Computed values

optB88-vdW//rev-vdW-DF2 run on reaction Ir(EtCp)(chd)* → Ir(EtCp)* + chd* on Ir(111), chd: 1,3-cyclohexadiene (remark: this method puts whole depositions too far uphill) finished: ΔE of reaction with adsorbates at infinite separation = -2.96 eV
optB88-vdW//rev-vdW-DF2 run on the reaction BOC(CF3)(CHC(CF3)(O))* → hfac* + B* on Ru(0001), hfac: hexafluoroacetylacetonate (remark: not checked against measurements) finished: ΔE of reaction with adsorbates at infinite separation = 0.48 eV
r2SCAN+rVV10 run on alpha-AlF3 (01-12) slab with one surplus AlF3 formula unit on the surface, ligand transfer F* + AlCl(CH3)2 → CH3* + AlFCl(CH3), which hands CH3 to the added Al atom (originally bonded to 5 F; already with 2 CH3 in place of as many F), cell area 1.92 nm² (remark: not checked against measurements; other bonds change too) finished: reaction energy ΔE = E(separated products) − E(separated reactants) = 0.17 eV, energy of reaction from the isolated reactants to the adsorbed products, without desorption = -1.78 eV, desorption energy (E_des) of the gas-phase product = 1.96 eV
rev-vdW-DF2//r2SCAN+rVV10 run on clean (110) facet of W, reaction HfCp(OMe)3 → Hf(OMe)3* + C5H5* (HfCp(OMe)3 = (cyclopentadienyl)trimethoxohafnium), supercell area of 1.13 nm² (remark: not checked against measurements) finished: ΔE, separated reactants → adsorbed products, annealed surface = -3.59 eV